First-principles data

Pt2Si (I4/mmm), (101) surface | the study of adsorption in BEEF-vdW (on RPBE's structures) | standard deviation of the carbon adsorption energy over the BEEF-vdW ensemble 0.30 eV | Bayesian error estimate for the CH3 adsorption energy (BEEF-vdW) 0.20 eV | standard deviation of E_ads(C) − E_ads(CH3) over the BEEF-vdW ensemble 0.24 eV